First-principles data

Q: What does GGA-PBEsol give for a neutral vacant oxygen site (site 2 of 3) in Ta<sub>2</sub>O<sub>5</sub> in #65 (28-atom cell)?
A: The mean outward shift of the defect site's first shell of neighbours is -0.019 Å and the largest shift of a host atom is 0.142 Å.

Task: estimate the r2SCAN meta-GGA result for a neutral vacant rubidium site in RbLiCrO<sub>4</sub> in #159 (42-atom cell).
Answer: mean outward shift of the defect site's first shell of neighbours 0.080 Å and largest shift of a host atom 0.116 Å

Q: What does r2SCAN meta-GGA give for a neutral magnesium antisite on the zinc site in Mg<sub>4</sub>Cu<sub>5</sub>Zn in #123 (40-atom cell)?
A: The mean outward shift of the defect site's first shell of neighbours is 0.102 Å and the largest shift of a host atom is 0.103 Å.

Task: estimate the r2SCAN meta-GGA result for a neutral Co-on-Pd antisite in CoPdNi2 in Cm (36-atom cell).
Answer: mean outward shift of the defect site's first shell of neighbours -0.032 Å and largest shift of a host atom 0.035 Å

Q: What does r2SCAN meta-GGA give for a neutral palladium antisite on the gallium site (4-fold site) in Sr<sub>2</sub>Pd<sub>4</sub>Ga<sub>3</sub>Al in #115 (40-atom cell)?
A: The mean outward shift of the defect site's first shell of neighbours is 0.121 Å and the largest shift of a host atom is 0.122 Å.

Task: estimate the r2SCAN meta-GGA result for a neutral scandium antisite on the magnesium site in Mg<sub>3</sub>Sc<sub>3</sub>Rh<sub>2</sub> in #189 (24-atom cell).
Answer: mean outward shift of the defect site's first shell of neighbours 0.013 Å and largest shift of a host atom 0.105 Å

Task: estimate the r2SCAN meta-GGA result for a neutral antimony antisite on the arsenic site (next to 1 Al and 3 Ga) in Ga<sub>2</sub>Al<sub>2</sub>As<sub>3</sub>Sb in #156 (32-atom cell).
Answer: mean outward shift of the defect site's first shell of neighbours 0.114 Å and largest shift of a host atom 0.145 Å

Q: What does r2SCAN meta-GGA give for a neutral vacant magnesium site (next to 2 La, 8 Mg and 2 Zn) in Mg<sub>4</sub>LaZn in #51 (24-atom cell)?
A: The mean outward shift of the defect site's first shell of neighbours is -0.026 Å and the largest shift of a host atom is 0.174 Å.

Task: estimate the r2SCAN meta-GGA result for a neutral N vacancy (site 2 of 4) in Ti5NbC2N4 in P3m1 (48-atom cell).
Answer: mean outward shift of the defect site's first shell of neighbours 0.006 Å and largest shift of a host atom 0.051 Å

Task: estimate the GGA-PBEsol result for a neutral cadmium antisite on the tellurium site (site 4 of 4) in CdZn<sub>4</sub>SeTe<sub>4</sub> in #8 (30-atom cell).
Answer: mean outward shift of the defect site's first shell of neighbours 0.045 Å and largest shift of a host atom 0.125 Å

Task: estimate the r2SCAN meta-GGA result for a neutral vacant silver site (site 1 of 4) in Ag<sub>5</sub>Al<sub>3</sub> in #115 (32-atom cell).
Answer: mean outward shift of the defect site's first shell of neighbours -0.053 Å and largest shift of a host atom 0.088 Å

Task: estimate the r2SCAN meta-GGA result for a neutral vacant tellurium site (site 1 of 7) in CdZn<sub>7</sub>SeTe<sub>7</sub> in #6 (32-atom cell).
Answer: mean outward shift of the defect site's first shell of neighbours -0.256 Å and largest shift of a host atom 1.020 Å

Q: What does r2SCAN meta-GGA give for a neutral vacant selenium site (site 1 of 2) in TiSn<sub>3</sub>S<sub>4</sub>Se<sub>4</sub> in #5 (24-atom cell)?
A: The mean outward shift of the defect site's first shell of neighbours is 0.175 Å and the largest shift of a host atom is 0.409 Å.

Q: What does r2SCAN meta-GGA give for a neutral vacant tantalum site in TaSnSe<sub>2</sub> in #194 (32-atom cell)?
A: The mean outward shift of the defect site's first shell of neighbours is -0.032 Å and the largest shift of a host atom is 0.136 Å.

Task: estimate the r2SCAN meta-GGA result for a neutral molybdenum antisite on the niobium site in Nb<sub>2</sub>WMo in #123 (32-atom cell).
Answer: mean outward shift of the defect site's first shell of neighbours -0.025 Å and largest shift of a host atom 0.025 Å

Q: What does r2SCAN meta-GGA give for a neutral vacant germanium site (9-fold site) in Hf<sub>2</sub>TiNi<sub>4</sub>Ge<sub>4</sub> in #71 (33-atom cell)?
A: The mean outward shift of the defect site's first shell of neighbours is -0.272 Å and the largest shift of a host atom is 1.895 Å.

Task: estimate the r2SCAN meta-GGA result for a neutral vacant cadmium site (site 1 of 3) in Cd<sub>3</sub>InAlO<sub>6</sub> in #160 (33-atom cell).
Answer: mean outward shift of the defect site's first shell of neighbours 0.317 Å and largest shift of a host atom 0.402 Å

Task: estimate the r2SCAN meta-GGA result for a neutral vacant magnesium site (site 1 of 2) in Mg<sub>3</sub>HfTi<sub>2</sub>N<sub>6</sub> in #12 (48-atom cell).
Answer: mean outward shift of the defect site's first shell of neighbours 0.094 Å and largest shift of a host atom 0.108 Å

Task: estimate the HSE06 hybrid DFT result for a neutral vacant selenium site (next to 3 K, 1 Sr and 2 Th) in K<sub>2</sub>SrThSe<sub>4</sub> in #10 (32-atom cell).
Answer: mean outward shift of the defect site's first shell of neighbours -0.026 Å and largest shift of a host atom 0.096 Å

Task: estimate the r2SCAN meta-GGA result for a neutral vacant zinc site in La<sub>5</sub>Pd<sub>5</sub>Zn<sub>2</sub> in #12 (36-atom cell).
Answer: mean outward shift of the defect site's first shell of neighbours -0.043 Å and largest shift of a host atom 0.153 Å

Q: What does r2SCAN+rVV10 give for a neutral vacant sulfur site (site 1 of 6) in NbWS<sub>3</sub>Se in #156 (48-atom cell)?
A: The mean outward shift of the defect site's first shell of neighbours is -0.040 Å and the largest shift of a host atom is 0.041 Å.

Q: What does r2SCAN meta-GGA give for a neutral hafnium antisite on the aluminum site (site 2 of 4) in Sc<sub>3</sub>HfAl<sub>8</sub> in #8 (36-atom cell)?
A: The mean outward shift of the defect site's first shell of neighbours is 0.038 Å and the largest shift of a host atom is 0.053 Å.

Q: What does r2SCAN meta-GGA give for a neutral boron antisite on the arsenic site in Ta<sub>3</sub>B<sub>2</sub>As in #194 (36-atom cell)?
A: The mean outward shift of the defect site's first shell of neighbours is -0.140 Å and the largest shift of a host atom is 0.142 Å.

Task: estimate the r2SCAN meta-GGA result for a neutral gallium antisite on the arsenic site in Ga<sub>2</sub>PAs in #115 (32-atom cell).
Answer: mean outward shift of the defect site's first shell of neighbours 0.022 Å and largest shift of a host atom 0.052 Å